{"formula": "interstitial Cu near the interface of HfO2/SiO2 on Si(001) (model 2)", "case": "2.4 Å into the amorphous SiO2 from interface 3, the second interface of SiO2 with HfO2, bonded to 2 O at charge +1", "xc": "HISS", "remark": "one site in one model; shallow levels aren't counted", "charge state stable for all Fermi levels in the Si band gap [e]": 1}